First-principles data

## Ag₂F (101̄0) surface [P3̄m1], thickness t = 7.5 Å
DFT (LDA) results
WF: 5.17 eV

## L12 Fe₃Ge (111) surface, thickness t = 8.3 Å
DFT-PBE results
WF: 4.65 eV